Calculated properties

formula  space group  functional  remark  In₂GaTe₂S₂–Al₂GaTe₂S₂ mixing energy (Pm endmembers as reference) [meV/atom]
AlIn3Ga2Te4S4  Pm  PBE  doubtful: the cell and its end members may not have kept one structure  1.629